{"formula": "Sr2Ca2Ru4SiGe3", "sg": "No. 107", "xc": "DFT (r2SCAN)", "remark": "without LO-TO splitting", "top zone-centre optical mode [cm^-1]": 368}
{"formula": "CaMnSiCO6", "sg": "No. 146", "xc": "evGW@r2SCAN", "calculated band gap E_g [eV]": 6.1}